Calculated properties

Crystal, Symmetry, System, Theory, Result
monoclinic CaPd6Cu6, C2/m, -, DFT (r2SCAN), density of states within about 0.4 eV of the Fermi energy 0.335 states/eV per atom
tetragonal La2AuGe, P4/mmm, -, DFT (PBEsol), density of states within about 0.4 eV of the Fermi energy 0.833 states/eV per atom
hexagonal HfRhSn, P-62c, "neutral oxygen at an interstitial site (O_i), supercell of 36 atoms", HISS, density of states within about 0.4 eV of the Fermi energy 0.187 states/eV per atom
orthorhombic RhCoNi4Al6, Pmm2, "zinc atom occupying a nickel lattice site (ZnNi) (site 4 of 4), 1 of 8 replaced", hybrid DFT (HSE06), density of states within about 0.4 eV of the Fermi energy 0.247 states/eV per atom; spin polarisation near the Fermi level -6.17 %; total spin moment per cell 4.019 Bohr magnetons; maximum atom-resolved spin moment 1.473 Bohr magnetons
Fe6CoNi, R-3m, "neutral Ni-on-Fe antisite (next to 3 Co, 4 Fe and 1 Ni), 32-atom cell", DFT (PBEsol), density of states within about 0.4 eV of the Fermi energy 0.978 states/eV per atom; spin polarisation near the Fermi level -30.52 %; total spin moment per cell 68.28 Bohr magnetons; maximum atom-resolved spin moment 2.648 Bohr magnetons
orthorhombic La2Ir5Ni5, Pmmm, "silver atom occupying an iridium lattice site (AgIr) (next to 4 Ir and 4 Ni), 20% Ag doping", vdW-DF-C09, density of states within about 0.4 eV of the Fermi energy 1.053 states/eV per atom
tetragonal LaRh2Cu4, I4/mmm, -, vdW-DF-C09, density of states within about 0.4 eV of the Fermi energy 0.758 states/eV per atom
4Hb-tantalum disulfide, -, "bromine atom occupying a sulfur lattice site (BrS) (site 1 of 2), 1 of 24 replaced", HSE12, density of states within about 0.4 eV of the Fermi energy 0.421 states/eV per atom
orthorhombic La5Ru2Sn, Fmmm, "neutral ruthenium-on-lanthanum antisite defect (RuLa) (site 3 of 3), supercell of 32 atoms", DFT (r2SCAN), density of states within about 0.4 eV of the Fermi energy 0.785 states/eV per atom
orthorhombic Sc3ZnS, Cmcm, -, DFT (r2SCAN), density of states within about 0.4 eV of the Fermi energy 0.685 states/eV per atom; Hill shear modulus 47.41 GPa; VRH-averaged elastic modulus E 119.2 GPa; Poisson's ratio (Voigt–Reuss–Hill average) 0.257; polycrystalline longitudinal sound velocity 6.134 km s⁻¹; isotropic aggregate V_S 3.509 km s⁻¹
Sc3Pd2Al3Si, P31m, "Ag substituting for Pd, 1 in 12", DFT (r2SCAN), density of states within about 0.4 eV of the Fermi energy 0.456 states/eV per atom
ThSi2-type yttrium disilicide, I4_1/amd, "gold atom occupying a silicon lattice site (AuSi), 1 of 20 replaced", BEEF-vdW, density of states within about 0.4 eV of the Fermi energy 0.405 states/eV per atom
cubic Pt7Ag, Fm-3m, "neutral silver-on-platinum antisite defect (AgPt) (next to 12 Pt), supercell of 32 atoms", DFT (PBEsol), density of states within about 0.4 eV of the Fermi energy 1.129 states/eV per atom
tetragonal MgAuSb, I-4m2, at a (001) biaxial strain of -2%, hybrid DFT (HSE06), density of states within about 0.4 eV of the Fermi energy 0.113 states/eV per atom
trigonal MgMoF6, P-31c, -, DFT (PBEsol), density of states within about 0.4 eV of the Fermi energy 0.511 states/eV per atom; spin polarisation near the Fermi level 99.99 %; maximum atom-resolved spin moment 1.246 Bohr magnetons
Sc6IrSb2, P31m, -, hybrid DFT (HSE06), density of states within about 0.4 eV of the Fermi energy 0.779 states/eV per atom
ScNi2Pt2Zn, Imm2, -, BEEF-vdW, density of states within about 0.4 eV of the Fermi energy 0.625 states/eV per atom
tetragonal Au2Cu2Sn, I4mm, "palladium atom occupying a gold lattice site (PdAu) (10-fold site), 1 of 10 replaced", DFT (PBEsol), density of states within about 0.4 eV of the Fermi energy 0.321 states/eV per atom
trigonal Hf5ZrC4N2, P3m1, "chlorine atom occupying a carbon lattice site (ClC) (site 1 of 4), 1 of 16 replaced", HISS, density of states within about 0.4 eV of the Fermi energy 0.147 states/eV per atom
monoclinic Cu2SnTe3, Cm, "bismuth atom occupying a copper lattice site (BiCu), 1 of 10 replaced", GAM, density of states within about 0.4 eV of the Fermi energy 0.304 states/eV per atom
hexagonal Ni3InSn2, P6/mmm, "gallium atom occupying an indium lattice site (GaIn), 1 of 6 replaced", optB86b-vdW, density of states within about 0.4 eV of the Fermi energy 0.439 states/eV per atom
monoclinic Ir2Pt6GeSi7, Pm, "neutral vacancy on the silicon sublattice (VSi) (site 2 of 7), supercell of 32 atoms", r2SCAN+D3(BJ)-ATM, density of states within about 0.4 eV of the Fermi energy 0.233 states/eV per atom
orthorhombic Ti3CS, Cmcm, -, hybrid DFT (HSE06), density of states within about 0.4 eV of the Fermi energy 0.321 states/eV per atom
monoclinic HfSeTe, Cm, -, optB88-vdW, density of states within about 0.4 eV of the Fermi energy 0.175 states/eV per atom